First-principles data

| compound | symmetry | functional | result |
|---|---|---|---|
| GaUBr5 | C2/c, #15 | r2SCAN+U | local magnetic moment on U 1.96 Bohr magnetons |
| Ni5Pt2Sb | Fmmm, #69 | r2SCAN | local magnetic moment on Pt 0.18 Bohr magnetons |
| Ca2Ni2O5 | Pbam | r2SCAN+U | local magnetic moment on Ni 1.11 Bohr magnetons |
| K2VBr2F4 | Fmmm, #69 | r2SCAN+U | local magnetic moment on V 0.78 Bohr magnetons |
| RbCo(SeO4)2 | P-1, #2 | r2SCAN+U | local magnetic moment on Co 3.07 Bohr magnetons |
| EuMnCoGe2 | I-4m2, #119 | r2SCAN | local magnetic moment on Eu 6.75 Bohr magnetons; local magnetic moment on Mn 3.46 Bohr magnetons; local magnetic moment on Co -1.45 Bohr magnetons; local magnetic moment on Ge -0.07 Bohr magnetons |
| VNiPt | Pmmm, #47 | r2SCAN | local magnetic moment on Ni 0.08 Bohr magnetons |
| Na2PbUCl8 | P2/m, #10 | r2SCAN+U | local magnetic moment on U 1.87 Bohr magnetons |